Calculated properties

Q: What does PBEsol give for the band of the Si-O stretch of O bonded to three Al and Si (mixed with the symmetric Al-O stretch of O bonded to three Al and Si; one mode per cell) at the reacting site after the step SiMe3(NMe2) → SiMe3* + NMe2* on bare (0001) surface of α-Al$_2$O$_3$ (lateral cell size 1.4 nm²) (remark: other bonds also changed, which the equation doesn't show; the product may have lower forms)?
A: The d$_{avg}$ of the bonds involved in the stretching mode is 1.792 Å.

Task: estimate the rev-vdW-DF2 result for the band of the Si-O stretch of OH bonded to Si (mixed with the bend of OH bonded to Si; motion of the slab's own bonds; one mode per cell) at the reacting site before the step O-Hf(OMe)3* + H2S → O-Hf(OMe)2(SH)* + MeOH (earlier: Hf(OMe)4 monomer binds at O-H and loses OMe as MeOH) on alpha-cristobalite SiO$_2$ (101) surface carrying 4.9 × 10¹⁴ single silanols/cm² (lateral cell size 1.6 nm²).
Answer: d$_{avg}$ of the bonds involved in the stretching mode 1.631 Å

Task: estimate the rev-vdW-DF2 result for the band of the Si-N stretch of NH2 bonded to Si (mixed with the motion of the slab's own bonds; the higher in wavenumber of 2 such; 4 modes per cell) at the reacting site before the step N-H* + SiMe3(NMe2) → N-SiMe3* + HNMe2 on a-Si$_3$N$_4$ with NH$_2$ and NH surface densities of 4.3 and 4.3 nm⁻² (lateral cell size 1.2 nm²) (remark: one small patch, and a learned potential made the glass).
Answer: d$_{avg}$ of the bonds involved in the stretching mode 1.740 Å

Task: estimate the r2SCAN+rVV10 result for the band of the Hf-N stretch of N bonded to two C and Hf (mixed with the rock of CH3 bonded to C; rock of CH3 bonded to N; the higher in wavenumber of 2 such; 2 modes per cell) at the reacting site after the step N-H* + Hf(NEtMe)4 → N-Hf(NEtMe)3* + HNEtMe on Si(100)-(2×1), with one NH2 and one H on each dimer, and every NH2 on the same side of the row (1.2 nm² cell) (remark: the product may have lower forms).
Answer: d$_{avg}$ of the bonds involved in the stretching mode 2.065 Å, Cartesian harmonic force constant k coupling the two atoms along their bond 14.8 eV/Å² and participation of the named motion in the band 28 %